Computed values

| Formula | Space group | Theory | Remark | Bulk over shear modulus | Longitudinal sound speed [km/s] | Transverse sound speed [km/s] | Mean sound speed [km/s] | Debye temperature [K] | Minimum lattice thermal conductivity [W/(m K)] |
|---|---|---|---|---|---|---|---|---|---|
| C5H8N2O5 | P-1, triclinic | r2SCAN+rVV10 | - | 2.17 | 4.57 | 2.44 | 2.72 | 399 | 1.3 |
| CrMn2Rh | P4/mmm | DFT-r2SCAN | metallic, and in good metals electrons carry most of the heat | 1.66 | 5.56 | 3.21 | 3.57 | 440 | 1.1 |